Calculated properties

BInN$_2$ [Cm, No. 8]; DFT (PBEsol) (remark: doubtful); mean electronic relative permittivity 7.829